{"formula": "Ni2Al2Ge", "sg": "P-3m1", "xc": "DFT-PBEsol", "ρel-ph (T = 300 K, lowest-resistivity direction) [μΩ cm]": 6.17, "ratio of the largest to the smallest principal resistivity": 2.79, "Ziman resistivity ρe-ph at T = 77 K [μΩ cm]": 0.94, "phonon-limited temperature coefficient of resistivity α (300 K) [% per K]": 0.382, "Drude transport lifetime τtr at T = 300 K [fs]": 21.5, "plasma frequency (PBEsol) [eV]": 5.39}